DFT results

LaIrSi-type BaPtAs, (001) facet, film thickness 6.7 Å | BLYP | work function 2.71 eV
Hg2STe (R3m), (11-20) surface, 4.3 Å film | PBE+D3 | electron affinity 3.81 eV